Q: What does DFT-r2SCAN give for monoclinic ThVO4F [C2/m, No. 12]?
A: The splitting of the top two valence bands is 0.20 eV.

Task: estimate the DFT-r2SCAN result for triclinic HfTi3O8 [P-1, No. 2].
Answer: splitting of the top two valence bands 0.01 eV

Q: What does r2SCAN+rVV10 give for Cs2Cu2ZrS4 [C222]?
A: The splitting of the top two valence bands is 0.01 eV.

Task: estimate the r2SCAN+rVV10 result for C8H3BrS3 [P21/c].
Answer: splitting of the top two valence bands 0.00 eV

Q: What does DFT-r2SCAN give for orthorhombic BaAc2H8 [Immm, No. 71]?
A: The splitting of the top two valence bands is 0.81 eV.

Q: What does DFT-r2SCAN give for monoclinic KNa2RhF6 [P21/c, No. 14]?
A: The splitting of the top two valence bands is 0.00 eV.

Task: estimate the DFT-r2SCAN result for rhombohedral potassium hexafluorobromate [R-3m, No. 166].
Answer: splitting of the top two valence bands 1.45 eV

Task: estimate the DFT-r2SCAN result for rhombohedral yttrium formate [R3m, No. 160].
Answer: splitting of the top two valence bands 0.00 eV